DFT results

Q: What does DFT (r2SCAN) give for rhombohedral V2Ru3Ge2 (#160)?
A: The lattice parameter a is 4.167 angstrom, the lattice parameter c is 20.24 angstrom, the crystallographic density D_x is 9.007 g/cm3, the avg. NN distance r_NN is 2.486 angstrom and the mean interatomic distance between vanadium and its 11 nearest neighbouring atoms is 2.720 angstrom.

Q: What does DFT (r2SCAN) give for Y2RuZnC (P4/mmm)?
A: The lattice parameter a is 4.952 angstrom, the lattice parameter c is 3.870 angstrom, the crystallographic density D_x is 6.234 g/cm3, the avg. NN distance r_NN is 2.393 angstrom and the mean interatomic distance between carbon and its 2 nearest neighbouring atoms is 1.935 angstrom.